compound & symmetry & theory & calculated energy band gap [eV] \\
\hline
FeCo2Ni4Cu & Pmm2 & DFT (r2SCAN) & 0.0 \\